We ran ωB97M-V without VV10//ωB97X-D3(BJ) on gaseous TeHEt (name: ethylhydridotellurium) (remark: not checked against measurements) and found that its orientationally averaged static electronic polarizability is 10.3 Å^3.